Within r2SCAN+rVV10, Ir3Ga surface alloy on Ir(111), confined to the top layer (remark: the added element's arrangement is assumed) is found to have an εd (surface-layer Ir, EF = 0) of -2.09 eV.